Computed values

r2SCAN run on (010)-oriented Fe7Mn surface [Cmmm], 5.9 Å film (remark: doubtful: the cell isn't fully relaxed) finished: density of states within about 0.2 eV of the Fermi energy = 0.955 states/eV per atom, electron spin polarization in an energy window around EF = -63.21 %, highest spin moment of any atom = 3.795 Bohr magnetons
LDA run on (100)-oriented Ag3In surface [Pmmn], 7.1 Å film finished: density of states within about 0.2 eV of the Fermi energy = 0.475 states/eV per atom
PBEsol run on (010)-oriented Au4Pd3 surface [Immm], 7.9 Å film finished: density of states within about 0.2 eV of the Fermi energy = 0.757 states/eV per atom
v2-sregTM run on CaRuIrSi2 [I-4m2] finished: density of states within about 0.2 eV of the Fermi energy = 0.484 states/eV per atom